[HSE06] La2Co3CuAs4 (space group P-4m2, #115): density of states within about 0.4 eV of the Fermi level = 0.247 states/eV per atom, spin polarisation near the Fermi level = 2.72 %, largest spin moment on one atom = 1.977 μB
[r2SCAN] rutile HfO2 (space group P42/mnm, #136), (001) surface plane, 6.4 Å thick film: mean distance to the nearest neighbour = 1.940 Å, distance between the film's outermost nuclei = 4.934 Å, shortest distance between two atoms = 1.917 Å